- amorphous Al₂O₃-SiO₂-P₂O₅-B₂O₃ (27.6 mol% SiO₂, 10.3 mol% P₂O₅ and 9.5 mol% B₂O₃, balance Al₂O₃): r2SCAN (remark: a learned potential made the glass) static dielectric constant 6.457
- amorphous Al₂O₃-SiO₂-B₂O₃ (33.3 mol% SiO₂ and 15 mol% B₂O₃, balance Al₂O₃): r2SCAN (remark: a learned potential made the glass) static dielectric constant 5.774
- amorphous Ta79La14Al7 oxide: r2SCAN (remark: a learned potential made the glass) static dielectric constant 17.567
- amorphous Ti58Hf42 oxide: r2SCAN (remark: a learned potential made the glass) static dielectric constant 27.386
- amorphous Hf₀.₆₄La₀.₂₅Zr₀.₁₁OxNy (N/(N+O) = 0.34): r2SCAN (remark: a learned potential made the glass) static dielectric constant 23.782
- amorphous Si89B11 oxynitride with 62% N: r2SCAN (remark: a learned potential made the glass) static dielectric constant 6.657
- amorphous B₂O₃-SiO₂-ZnO (31.9 mol% SiO₂ and 23.2 mol% ZnO, balance B₂O₃): r2SCAN (remark: a learned potential made the glass) static dielectric constant 4.564
- amorphous ZrO₂-Al₂O₃-HfO₂ (18.1 mol% HfO₂ and 13 mol% Al₂O₃, balance ZrO₂): r2SCAN (remark: a learned potential made the glass) static dielectric constant 19.104
- amorphous Ge63Nb29Ti8 oxide: r2SCAN (remark: a learned potential made the glass) static dielectric constant 9.521
- amorphous B₀.₅₅H₀.₂₃N₀.₁₆C₀.₀₆ (density 2.103 g/cm³): r2SCAN (remark: a learned potential made the glass) static dielectric constant 8.141
- amorphous In56Sn44 oxide: r2SCAN (remark: a learned potential made the glass) static dielectric constant 15.113
- amorphous Sn39Zn31Ge30 oxide: r2SCAN (remark: a learned potential made the glass) static dielectric constant 12.792